| Compound | Space group | Case | measured | Method | Remark | Surface energy [J/m²] |
|---|---|---|---|---|---|---|
| trigonal potassium silver bromide KAgBr$_2$ | P$\bar{3}$m1, #164 | (10$\bar{1}$0) slab, 3.7 Å thin film | - | r2SCAN | - | 0.18 |
| face-centered cubic ruthenium | - | (110) slab, 5.3 Å thin film | - | EAM (force field) | - | 2.91 |
| monoclinic ordered Cd$_{0.75}$Zn$_{0.25}$Se | Cm, #8 | (010) slab, 6.3 Å thin film | - | PET-OMAD-S+D3(BJ) (machine-learned potential) | - | 0.55 |
| hexagonal intermetallic Cu$_2$SnBi | P$\bar{6}$m2, #187 | (11$\bar{2}$0) slab, 8.5 Å thin film | - | PBE | doubtful: it includes the strain energy of another functional's geometry | 0.59 |
| trigonal Pb$_2$SnS$_2$Te | P3m1, #156 | (11$\bar{2}$0) slab, 8.7 Å thin film | - | PBE | - | 0.18 |
| orthorhombic ordered CdS$_{0.8}$Se$_{0.2}$ | Imm2, #44 | (100) slab, 8.3 Å thin film | - | r2SCAN | doubtful: it includes the strain energy of another functional's geometry | 0.43 |
| ZrTiN2 | P4/mmm | (110) surface, 8.9 Å film | - | PBEsol | doubtful: it includes the strain energy of another functional's geometry | 1.61 |
| orthorhombic cobalt copper silicide CoCuSi$_2$ | Pmc2$_1$, #26 | (010) slab, 11.3 Å thin film | - | PBEsol | - | 1.88 |
| hexagonal sodium phosphide | P6$_3$/mmc, #194 | (0001) slab, 4.4 Å thin film | - | LDA | - | 0.45 |
| orthorhombic intermetallic MgAg$_2$ | Cmcm, #63 | (001) slab, 9.5 Å thin film | - | PET-OMAD-S (machine-learned potential) | - | 0.91 |
| ZrSe2 | Pca21 | (100) surface, 13.3 Å film | - | PBE | doubtful: it includes the strain energy of another functional's geometry | 0.71 |
| monoclinic intermetallic CoNi$_6$ | C2/m, #12 | (100) slab, 5.0 Å thin film | - | r2SCAN | doubtful: it includes the strain energy of another functional's geometry | 2.47 |
| chalcopyrite copper aluminum ditelluride | - | (110) slab, 6.4 Å thin film | - | PET-OMat-S (machine-learned potential) | - | 0.28 |
| tetragonal ordered Sc$_{0.5}$Al$_{0.5}$N | P4/mmm, #123 | (110) slab, 10.7 Å thin film | - | r2SCAN | doubtful: it includes the strain energy of another functional's geometry | 1.08 |
| orthorhombic calcium chloride | Pnnm, #58 | (010) slab, 9.7 Å thin film | - | PBEsol | doubtful: it includes the strain energy of another functional's geometry | 0.28 |
| FeCo2 | P-3m1 | (11-20) surface, 3.7 Å film | - | PBEsol | - | 2.80 |
| orthorhombic ordered Zr$_{0.5}$Ti$_{0.5}$Si$_2$ | F222, #22 | (110) slab, 8.5 Å thin film | - | PBEsol | - | 2.26 |
| trigonal intermetallic InAuPdSn | P3m1, #156 | (11$\bar{2}$0) slab, 8.4 Å thin film | - | PBE | doubtful: it includes the strain energy of another functional's geometry | 0.76 |
| NaCl-type potassium iodide | - | (001) slab, 7.2 Å thin film | surface energy = 0.139 J/m² ((001) face, extrapolated to 0 K, cleavage or contact angle) | MACE-MPA-0 (machine-learned potential) | - | 0.09 |
| scheelite-type hafnium silicate | - | (001) slab, 10.5 Å thin film | - | CHGNet 0.3.0 (machine-learned potential) | - | 0.68 |
| alpha-quartz silica | - | (0001) slab, 5.5 Å thin film | SiO2 (quartz, P3121): mean surface energy = 0.78 J/m² (powder) | WC | doubtful: it includes the strain energy of another functional's geometry | 2.33 |
| CuAu-type LiBi | - | (110) slab, 18.8 Å thin film | - | AM05 | doubtful | 0.46 |
| monoclinic intermetallic Ru$_2$PtNi | C2/m, #12 | (010) slab, 8.1 Å thin film | - | PBEsol | doubtful: it includes the strain energy of another functional's geometry | 2.78 |
| orthorhombic germanium diselenide (GeSe$_2$) | Fdd2, #43 | (100) slab, 9.8 Å thin film | - | PBE | - | 0.25 |